Compound	Space group	System	Method	Energy relative to the unstrained cell [meV/atom]	Mean in-plane stress, positive in tension [GPa]
MgZn2O3	I4/mmm	+0.8% biaxial strain in the (001) plane	PET-MAD-S 1.6 (machine-learned potential)	1.012	2.071
monoclinic Cu2GeS3	Cc	-1.5% biaxial strain in the (001) plane	r²SCAN	4.453	-2.643